First-principles data

rev-vdW-DF2 run on NH2NH adsorbed on the (111) face of rhodium already covered with 1.3 cyclopentadienyl ligands per square nanometer, in-plane cell area 1.57 nm² finished: net Bader charge of the adsorbate = -0.18 e, work function shift upon adsorption = -0.53 eV, upper end of the adsorbate's harmonic vibrational spectrum = 3366 1/cm
rev-vdW-DF2 run on MoCp2Cl2 adsorbed on Mo(110) precovered with 9.1 CO per nm², in-plane cell area 1.75 nm² (remark: an adsorbed state may be short-lived) finished: net Bader charge of the adsorbate = 0.15 e, work function shift upon adsorption = -1.88 eV, upper end of the adsorbate's harmonic vibrational spectrum = 3205 1/cm
rev-vdW-DF2 run on COOH/Ir(111) with 1.9 EtCp nm⁻² preadsorbed, in-plane cell area 1.61 nm² finished: net Bader charge of the adsorbate = -0.34 e, work function shift upon adsorption = 0.17 eV, upper end of the adsorbate's harmonic vibrational spectrum = 3518 1/cm
rev-vdW-DF2 run on Al(EtCp)(CH3) adsorbed on Al/Ru-terminated RuAl(110) (remark: an adsorbate's ring lies on the surface, and has nearly left its metal; some starts fell apart, so it may be short-lived) finished: net Bader charge of the adsorbate = 0.08 e, ΔWF on adsorption, 1.01 nm² per adsorbate = -0.67 eV, upper end of the adsorbate's harmonic vibrational spectrum = 3077 1/cm
rev-vdW-DF2 run on SiHCl3 adsorbed on Si-terminated CoSi2(111) precovered with 1.8 PF3 per nm², 1.12 nm² cell finished: net Bader charge of the adsorbate = -0.03 e, work function shift upon adsorption = -0.33 eV, upper end of the adsorbate's harmonic vibrational spectrum = 2236 1/cm